* SiO<sub>2</sub> on (11-20) 4H-SiC, model's 17 Si atoms bonded to four O in the amorphous SiO2 in a stack: PBEsol on HSE06 geometries (remark: atoms' shifts narrowly missed their lab check; one small model of the interface; the frozen core made Si's shifts 12% too large in test molecules; includes this model's interface dipole) mean initial-state Si 2p binding-energy shift (relative to the mean line inside the 4H-SiC) 0.77 eV, lowest initial-state Si 2p binding-energy shift (relative to the mean line inside the 4H-SiC) 0.45 eV, highest initial-state Si 2p binding-energy shift (relative to the mean line inside the 4H-SiC) 1.08 eV